Computed values

wurtzite AlN (space group P6_3mc) by GW (G₀W₀@PBEsol) → computed energy band gap 5.76 eV [observed: band gap 6.2 eV (2H, 300 K)]